DFT results

Pt replacing Ni in CdNiC2O6 [No. 148] (on 1 of 7 sublattice sites) was studied in r²SCAN+rVV10, where its calculated widest gap in the density of states around EF equals 1.809 eV and its calculated HOMO-LUMO energy gap ΔEHL equals 1.809 eV.

a (100)-oriented intermetallic Rh3Pt surface [No. 139] (5.7 Å slab) was studied in BEEF-vdW, where its work function equals 5.32 eV.

A neutral S self-interstitial in ordered In1.5Ga0.5S2Te [No. 8] (30-atom simulation cell) was studied in AM05, where its density of states within about 0.4 eV of the Fermi energy equals 0.033 states/eV per atom.

Within PET-OMat-S+D3(BJ) (machine-learned potential), ordered W0.5Mo0.5S0.5Te1.25Se0.25 [No. 8] is found to have an E_f of -0.41 eV atom⁻¹.